Calculated properties

Compound & Case & Theory & Remark & Result \\
\hline
ZnO & C on the O site, charge -1, spin 1/2, about C1 symmetry, nucleus: Zn with 1 C at 1.95 Å and 3 O at 1.98 to 2.04 Å, 1.95 Å from the atom with the most spin & hybrid DFT (HSE06) & rough, as it's sensitive to the k-mesh; the isotropic part lacks core polarization & zinc-67 hyperfine interaction along the principal axis of weakest coupling 21.0 MHz; principal component of A(⁶⁷Zn) with the second-largest absolute value 22.3 MHz; ⁶⁷Zn A-tensor principal value (largest by magnitude) 38.1 MHz \\
gaseous WF5 & name: tungsten pentafluoride & ωB97M-V//ωB97X-D3(BJ) & - & energy change of the cation on relaxation from the neutral geometry -0.57 eV; E(anion, optimized) − E(anion, neutral geometry) -0.70 eV \\
transition-state structure for B diffusing into NiAl(110) (Al/Ni termination) & B coverage 1.4 atoms/nm², between the most stable subsurface sites at depths of up to 2.15 Å and 2.15–4.3 Å & rev-vdW-DF2 & - & B vib. freq. (fixed host, lower of 2 modes ⊥ to path) 581 cm^-1; higher of the two B vibrational frequencies perpendicular to the path (host atoms fixed) 795 cm^-1 \\
barium-doped ZrO2 in the polar Pca2_1 phase, Ba on 3.12% of cation sites with compensating V_O on 1.56% of O sites & (001)-oriented film at -3% epitaxial strain, biaxial, one Zr31BaO63 special quasirandom structure, uniform switching through the Pbcm phase, oxygen ions passing through the cation planes & HSE06 on r²SCAN+rVV10 geometries & - & calculated bandgap (at the transition state) 5.0 eV \\
pair of neutral Sc and Ru atoms in vacuum & putative electronic ground state & scalar-relativistic r²SCAN & - & E_HOMO at R = 0.6 Å -2.19 eV; E_HOMO at R = 0.7 Å -3.05 eV; E_HOMO at R = 0.8 Å -3.29 eV; E_HOMO at R = 0.9 Å -3.21 eV; E_HOMO at R = 1 Å -3.14 eV; E_HOMO at R = 1.1 Å -3.04 eV \\
amorphous phase of InGaZnO4 (3 K/ps quench) & O atom (bonded to 2 In, 1 Ga and 1 Zn; 3.96 Å from the defect) at interstitial H (charge +1; as a hydroxyl; nearest metals Ga at 2.5 Å, Ga at 2.6 Å, In at 2.6 Å, In at 2.7 Å and In at 2.7 Å) & DFT (r2SCAN) & such values missed their lab check; a learned potential made the glass; the sign means little, as η is near 1 & NQCC C_Q for ¹⁷O -3.21 MHz; quadrupole asymmetry parameter η 1 \\
bare NiSi (010) substrate (Pnma axes, b < a, c) & surface Ni atom (bonded to 4 Si, and to Mo of the adsorbate; 0.1 Å above the adsorbate-free surface's top heavy atom) beside reacted Mo(CO)6 (split into C5MoO5 (on Ni and Si) and CO (on Ni)), surface coverage 0.89 nm⁻² & r²SCAN ΔSCF on r²SCAN+rVV10 geometries & its lab check passed, but had no case like this; the thin slab distorts; the surface is metastable, as it has a lower form; its calibration, in a metal, may not carry over; other products may be lower & Ni 2p3/2 binding energy (referenced to the Fermi level, calibrated to one measured line) 852.94 eV \\
a-InGaZnO (In:Ga:Zn = 1:3:2) & O atom (neighbours Ga at 1.82 Å (which has 3 O), Ga at 1.87 Å (4 O), Ga at 1.98 Å (4 O); 2.84 Å from the defect) at an O vacancy holding one H (charge +1; as H on metal; the missing O was bonded to 2 Ga and 1 Zn; nearest metals Ga at 2.0 Å, Ga at 2.0 Å, Zn at 2.9 Å, Ga at 3.2 Å and Ga at 3.3 Å) & LAK on r²SCAN geometries & such values missed their lab check; a learned potential made the glass & NQCC C_Q for ¹⁷O 4.76 MHz; quadrupole asymmetry parameter η 0.41 \\